formula	space group	method	calculated least direct gap [eV]
AgBaLaSSe2	#63	r²SCAN+rVV10	2.25